Simulation summary

Compound & Space group & System & Theory & Result \\
\hline
Y$_{3}$FeCo$_{8}$ & R-3m, no. 166 & - & r²SCAN+SOC & magnetic anisotropy constant 2.52 MJ/m³; magnetic anisotropy energy 0.31 meV per magnetic atom; magnetic anisotropy field 7.3 T; magnetic hardness parameter 2.06; bound on the energy product 148 kJ/m³ \\
Na2AgOsCl8 & P2/m & - & r²SCAN+rVV10 & field gradient Vzz (Os) 20.0 ×10²¹ V/m²; field gradient's asymmetry (Os) 0.05; quadrupole coupling size (Os) 417 MHz; highest NQR line (Os) 208 MHz \\
BaZn & P6$_{3}$/mmc, no. 194 & - & r²SCAN+rVV10 & net moment 0.01 μB/atom \\
Y$_{3}$Fe & Cmcm, no. 63 & - & r²SCAN+SOC & magnetic anisotropy constant 0.18 MJ/m³; magnetic anisotropy energy 0.12 meV per magnetic atom \\
AuCrGeS$_{3}$ & Cmcm, no. 63 & - & r2SCAN & field gradient Vzz (Au) -41.1 ×10²¹ V/m²; field gradient's asymmetry (Au) 0.03; quadrupole coupling size (Au) 544 MHz; highest NQR line (Au) 272 MHz \\
CsRbAuAs & P2$_{1}$/m, no. 11 & 197Au Mössbauer parameters & r²SCAN+rVV10 & quadrupole splitting (Au) -5.68 mm/s; field gradient Vzz (Au) -53.5 ×10²¹ V/m²; field gradient's asymmetry (Au) 0.01 \\
CaZnSi & P6$_{3}$/mmc, no. 194 & hole carriers & HSE06+SOC & Seebeck coefficient at 300 K (doping 1e+20 per cm³) 7 μV/K \\
Ca3CoN3 & Cmcm & - & r²SCAN+SOC & orbital moments (spins along b, Co) 0.055 μB; orbital moments (spins along c, Co) 0.012 μB \\